Calculated properties

An O atom (bonded to 2 In and 1 Ga at 1.86 to 2.23 Å) in amorphous InGaZnO_x (In/Ga/Zn molar ratio 3/1/2) (defect-free quenched configuration #2) was studied in LAK on r²SCAN geometries (remark: such values missed their lab check; a learned potential made the glass), where its electric quadrupole coupling constant C_Q of the O-17 nucleus equals 6.36 MHz.

Within LAK on r²SCAN geometries, a Zn atom (neighbours O at 2.02, 2.07, 2.12, 2.12 and 2.15 Å; nearest metal Zn at 3.02 Å; 4.41 Å from the defect) at interstitial H (charge 0; as H on metal; nearest metals Zn at 1.6 Å, Ga at 2.5 Å, Zn at 2.8 Å, Ga at 3.0 Å and In at 3.2 Å) in amorphous InGaZnO_x (In/Ga/Zn molar ratio 1/3/2) (remark: a learned potential made the glass; the structure isn't a minimum in HSE06; this form is never the stable one in HSE06) is found to have a spin-up minus spin-down s-electron count in the atomic PAW sphere of -0.001 electrons, a p component of the local spin magnetization in the PAW sphere of 0.000 electrons and a d-orbital spin population in the atom's PAW sphere of 0.003 electrons.

Within rev-vdW-DF2//r²SCAN+rVV10, an inhibitor layer of bis(dimethylamino)dimethylsilane (bound by SiMe2(NMe2)2 + H* → SiC4H12N* + C2H7N) on hydroxylated m-ZrO2(-111) surface (4.5 bridging OH/nm²) (in-plane cell area 1.33 nm²) (remark: r2SCAN+rVV10 missed its lab check on layers' densities and losses) is found to have an areal density at saturation (limit: no sites left, or further molecules bound more than 0.5 eV less strongly than the first) of 2.3 molecules per nm².

An O atom (bonded to 4 In; 2.67 Å from the defect) at interstitial H (charge -1; as H on metal; nearest metals In at 1.9 Å, In at 2.1 Å, In at 2.9 Å, In at 3.2 Å and In at 3.7 Å) in amorphous InGaZnO_x (In/Ga/Zn molar ratio 3/1/1) was studied in DFT-r2SCAN (remark: such values missed their lab check; a learned potential made the glass; usually not the lowest form at this charge; includes a lasting rearrangement of the glass), where its electric quadrupole coupling constant C_Q of the O-17 nucleus equals -1.02 MHz and its EFG tensor asymmetry equals 0.56.

Within harmonic transition-state theory on rev-vdW-DF2, the dissociation of adsorbed CH3C(CH2)NC(CH3)N into adsorbed CH3C(CH)NC(CH3)N and H on the Al/Ni-terminated NiAl(110) surface (remark: this method missed its lab check on barriers) is found to have a log₁₀ of the forward rate constant kf (s⁻¹) at 200 °C of 5.9, a log₁₀ of the forward rate constant kf (s⁻¹) at 300 °C of 6.9, a log₁₀ of the forward rate constant kf (s⁻¹) at 400 °C of 7.7 and a log₁₀(k_−1/s⁻¹), reverse step, per site with θ = 1 for each reacting adsorbate, T = 300 °C of 6.9.

Within r²SCAN on HSE06 geometries, Ru on Hf's site in monoclinic HfO2 (space group P21/c) (charge -1, spin 1/2, about C1 symmetry, nucleus: O with 3 Hf at 2.13 to 2.23 Å and 1 Ru at 2.23 Å, 2.23 Å from the atom with the most spin) (remark: in a test radical the isotropic part was over 25% off the all-electron value) is found to have a ¹⁷O hyperfine coupling (Axx + Ayy + Azz)/3 of -8.51 MHz and an anisotropic ¹⁷O hyperfine coupling constant b (A∥ = a + 2b) of -2.60 MHz.

Within DFT-r2SCAN, SiO2/GaN(1-100) interface with a nearby nitrogen vacancy (depth 1.8 Å in GaN from interface 2, 4 Ga nearest neighbours) (remark: one site in one model; not converged with the cell's size; the same calculation in HSE06 missed its lab check) is found to have a Hubbard U of the defect level, U_eff, with q = -1 as the middle charge state of 1.52 eV.

the gas-phase reaction SnMe4 + HF → SnMe3F + CH4 was studied in transition-state theory on CCSD(T)//PBE0-D3(BJ) (remark: not checked against measurements; the barrier from the reactants' complex may be much higher), where its log10 of the pseudo-first-order rate constant in s⁻¹ at 100 Pa of co-reactant and 200 °C equals -7.6, its log10 of the pseudo-first-order rate constant in s⁻¹ at 100 Pa of co-reactant and 300 °C equals -5.6 and its log10 of the pseudo-first-order rate constant in s⁻¹ at 100 Pa of co-reactant and 400 °C equals -4.2.

CsCl-type LiHg (space group Pm-3m, cubic) (at the r2SCAN equilibrium geometry) was studied in DFT-PBEsol, where its Sharvin conductance per unit area through the (001) plane equals 0.770 ×10¹⁵ S/m², its Sharvin conductance per unit area through the (110) plane equals 0.818 ×10¹⁵ S/m² and its Sharvin conductance per unit area through the (111) plane equals 0.866 ×10¹⁵ S/m².

Within PBEsol on r²SCAN+rVV10 geometries, the (Fe_Ti–V_O) defect associate at the 180° domain wall lying in the (100) plane of tetragonal BaTiO3 (lattice parameters a and b constrained to those of SrTiO3, defect pair with q = +1 at (0.5, 0.5, 0.5) and (0.5, 0.5, 0) in nonpolar parent coordinates, areal pair density 1/(65 Å²), migrating wall held planar) (remark: not checked against measurements) is found to have a pristine-wall migration barrier for the same area of wall of 0.307 eV.

The etch step *AlF2 + *F → AlF3(g) (the Al is an adatom, and takes F from the terrace) on RuAl(110) surface carrying 9.0 F atoms per nm² on its terrace (1.00 nm² slab cell) was studied in r²SCAN+rVV10 (remark: not checked against measurements; other bonds change too; r2SCAN+rVV10's magnetism here may be an artefact), where its energy of the desorbed gaseous product relative to its adsorbed state equals 1.94 eV.

Within ωB97M-V//ωB97X-D3(BJ), the gas-phase dissociation Zr(NH2)(NMe2)⁻ → Zr(NMe2)⁻ + NH2 (remark: not checked against measurements) is found to have a dissociation energy (T = 0 K) of 4.28 eV.

monoclinic Y:ZrO2 (space group P21/c) with 6.25% Y on the cation sublattice, 1.56% compensating vacancies on the O sublattice and sequential dopant filling of adjacent cation layers perpendicular to the polar phase's c axis (Zr30Y2O63 supercell, zero stress) was studied in r²SCAN+rVV10, where its unit-cell angle β equals 99.4 deg and its cell volume normalized per cation site equals 35.44 Å^3.

An O atom (bonded to 3 Mo of the surface) of reacted MeSO3H (split into CH3OS (on Mo), O (on Mo) and OH (on Mo)) on Mo(110) (clean surface) (surface coverage 0.89 nm⁻²) was studied in r²SCAN ΔSCF on r²SCAN+rVV10 geometries (remark: not checked against measurements; other products may be lower), where its core-level O 1s binding-energy shift (relative to O bonded to S in gaseous MeSO3H, after adding the adsorbate-free surface's work function) equals -3.62 eV, its initial-state part of the O 1s shift (relative to O bonded to S in gaseous MeSO3H, after adding the adsorbate-free surface's work function) equals 0.90 eV and its final-state (screening) part of the O 1s shift (relative to O bonded to S in gaseous MeSO3H, after adding the adsorbate-free surface's work function) equals -4.52 eV.

Ir (space group Fm-3m) (in biaxial tension in (110), equal strains in the plane, free along its normal) was studied in RPBE (remark: not checked against measurements; in r2SCAN an instability sets in before the peak), where its ideal biaxial tensile strength σid (first peak in true stress) equals 44.6 GPa and its engineering strain at the ideal biaxial strength equals 14 %.

Within DFT-r2SCAN, a P–C defect pair (P_C–C_i) in 4H-SiC (4H, q = -1, C site (4 × Si at 1.88–1.90 Å)) is found to have a C Bader charge (one atom, 1.4 Å from the defect center) of -1.88 e, a Si Bader charge (one atom, 1.5 Å from the defect center) of 2.64 e, a Si Bader charge (one atom, 1.9 Å from the defect center) of 2.68 e, a C Bader charge (one atom, 2.0 Å from the defect center) of -2.08 e, a Si Bader charge (one atom, 2.5 Å from the defect center) of 2.80 e and a 2-atom average of the C net atomic charge (Bader) at 2.6 Å from the defect center of -2.73 e.